Simulation summary

## SrNiPdGaSi (P4/nmm), 1 + 1 superlattice
SevenNet-0 (machine-learned potential) results
C44: 23.21 GPa
maximum phonon frequency at Γ (simulation cell): 283.5 cm^-1
polycrystalline Poisson's ratio ν (Hill average): 0.400
longitudinal sound speed in the polycrystalline material: 4.218 km/s
aggregate shear-wave velocity VS: 1.725 km/s
θD from elastic constants: 220.4 K